- ordered Sn0.25Ge0.75O2 in No. 12: DFT-LDA calculated bandgap 1.57 eV
- ordered BaSrSn0.5Ge0.5S4 in No. 6: GGA-PBEsol harmonic average of the effective mass of holes over crystal directions 0.534 m_0
- Ge2SiC in No. 160: r²SCAN average DOS within approximately ±0.2 eV of the Fermi level 0.128 states/eV per atom
- ordered Ti0.25Zr0.75SSe in No. 156, in the TiW3S4Se4 lattice: HSE06+D3(BJ) calculated bandgap 0.00 eV
- Hg2Cd5S7 in No. 119: r²SCAN (remark: without LO-TO splitting) maximum zone-center phonon frequency (no LO-TO splitting) 290 cm-1
- Ag3CrH6 in No. 12: HSEsol (remark: doubtful) conduction-band effective mass 0.27 m_0
- BaTiP2 in No. 166: PET-OMat-S (machine-learned potential) frequency of the lowest Γ-point optical mode (negative values denote imaginary frequencies) 107.0 cm-1
- MgAg2SnS4 in No. 121: MS1 conduction-band effective mass 0.20 m_0